{"formula": "a-Si3N4 surface bearing 4.3 NH2 groups and 4.3 NH groups per nm²", "case": "reaction N-H* + Hf(NMe2)4 → N-Hf(NMe2)3* + HNMe2 (Hf(NMe2)4 = tetrakis(dimethylamido)hafnium) at a full inhibitor layer of butanoic acid (bound by nPrCOOH + NH2* → C4H7O2* + NH3; 4.3 per nm²), less one molecule per cell,, 1.16 nm² cell, gas at 10 Pa", "xc": "transition-state theory on optB88-vdW//r2SCAN+rVV10", "remark": "not checked against measurements; an unconfirmed saddle; its edge-sharing tetrahedra may be unusually reactive; one patch of a glass that a learned potential made; the separated products may be too high; the slab has a lower form; with estimated vibrations", "log10 of the net rate per site in s⁻¹ at 150 °C, ignoring competing reactions": -19.9, "log10 of the net rate per site in s⁻¹ at 250 °C, ignoring competing reactions": -17.4, "log10 of the net rate per site in s⁻¹ at 350 °C, ignoring competing reactions": -15.7}
{"formula": "bare Ru(0001) surface", "case": "reaction [CH3O3S]* + HfCl4 → Cl* + [CH3O3S]HfCl3* at a full inhibitor layer of methanesulfonic acid (bound by MeSO3H → CH3SO3* + ½ H2; 5.7 per nm²), less one molecule per cell,, 1.57 nm² cell, gas at 10 Pa", "xc": "transition-state theory on rev-vdW-DF2//r2SCAN+rVV10", "remark": "not checked against measurements; from a constrained structure, not a true saddle; the product can fall back, so it assumes a further step that takes 1 s; the top may be a constrained point on the way into the layer; with estimated vibrations", "log10 of the net rate per site in s⁻¹ at 150 °C, ignoring competing reactions": 0.0, "log10 of the net rate per site in s⁻¹ at 250 °C, ignoring competing reactions": 1.5, "log10 of the net rate per site in s⁻¹ at 350 °C, ignoring competing reactions": 1.1}